With mBEEF, we obtain for tetragonal ordered Ta₀.₂₅Nb₀.₇₅Zn (I4mm, no. 107) an energy of formation of 0.13 eV/atom.
With r²SCAN+D3(BJ)-ATM, we obtain for a two-dimensional structure of monoclinic ZrPtSSe₃ (Pm, no. 6) (1 ML) an energy of formation of -0.91 eV/atom.
With LDA, we obtain for orthorhombic ordered Ga₀.₅In₀.₅As (Pmc2₁, no. 26) (remark: doubtful: it includes the strain energy of another functional's geometry) an energy of formation of -0.23 eV/atom.
With N12, we obtain for orthorhombic Fe₅Si (Cmmm, no. 65) (remark: doubtful: it includes the strain energy of another functional's geometry) an energy of formation of -0.27 eV/atom.
With MACE-MPA-0 (machine-learned potential), we obtain for monoclinic Pb₃Sn₃TeSe₅ (Cm, no. 8) an energy of formation of -0.48 eV/atom.
With r²SCAN, we obtain for monoclinic Pd₃AuSn (C2/c, no. 15) an energy of formation of -0.36 eV/atom.
Calculations on monoclinic CaLaAgTe₃ (P2₁/m, no. 11) with optB86b-vdW (remark: doubtful: it includes the strain energy of another functional's geometry) yield an energy of formation of -1.26 eV/atom.
Calculations on rhombohedral CsRbAuCl (R3m, no. 160) with MS0 (remark: doubtful: it includes the strain energy of another functional's geometry) yield an energy of formation of -1.15 eV/atom.
With HSE06, we obtain for monoclinic K₅AuCl₄ (C2/m, no. 12) an energy of formation of -1.70 eV/atom.
With r²SCAN+SOC, we obtain for tetragonal La₃V₂N₆ (I4/mmm, no. 139) (remark: doubtful: it includes the strain energy of another functional's geometry) an energy of formation of -1.54 eV/atom.
With PET-OMAD-S (machine-learned potential), we obtain for monoclinic Mo₂VS₃Se₃ (Cm, no. 8) (remark: doubtful: it includes the strain energy of another functional's geometry) an energy of formation of -0.86 eV/atom.
With WC, we obtain for cubic CuSnSb (F4̄3m, no. 216) (remark: doubtful: it includes the strain energy of another functional's geometry) an energy of formation of 0.03 eV/atom.
With HSE06, we obtain for VTa2NbC4 (R-3m) (remark: doubtful: it includes the strain energy of another functional's geometry) an energy of formation of -0.66 eV/atom.
With r²SCAN, we obtain for orthorhombic MnCuFeGe₃ (Imma, no. 74) an energy of formation of 0.06 eV/atom.
With optB88-vdW, we obtain for a two-dimensional structure of orthorhombic CaSn₂S₅ (Pmmn, no. 59) (1 ML) (remark: doubtful: it includes the strain energy of another functional's geometry) an energy of formation of -0.81 eV/atom.
Calculations on a two-dimensional structure of monoclinic Zr₂NbSe₆ (C2/m, no. 12) (1 ML) with HSE06+D3(BJ) (remark: doubtful: it includes the strain energy of another functional's geometry) yield an energy of formation of -1.11 eV/atom.
Calculations on In6Al3GaP4As6 (Pm) with r²SCAN yield an energy of formation of -0.44 eV/atom.
Calculations on monoclinic CsTiTeSe (Cc, no. 9) with r²SCAN+rVV10 yield an energy of formation of -1.28 eV/atom.
With HSE06, we obtain for trigonal PdAuSb₂ (P3̄m1, no. 164) (remark: doubtful: it includes the strain energy of another functional's geometry) an energy of formation of -0.31 eV/atom.
Calculations on monoclinic Ta₃NbNi₂Si₄ (Cm, no. 8) with PBEsol yield an energy of formation of -0.74 eV/atom.
With HSE06, we obtain for Zr4Zn2In5 (P2/m) an energy of formation of -0.38 eV/atom.
Calculations on monoclinic CsCuCdSeS (C2/m, no. 12) with r²SCAN+rVV10 yield an energy of formation of -0.87 eV/atom.
Calculations on a two-dimensional structure of triclinic TeSeF (P1̄, no. 2) (1 ML) with rVV10 yield an energy of formation of -0.72 eV/atom.
Calculations on monoclinic In₂Al₃P₃As₂ (Cm, no. 8) with LDA (remark: doubtful: it includes the strain energy of another functional's geometry) yield an energy of formation of -0.40 eV/atom.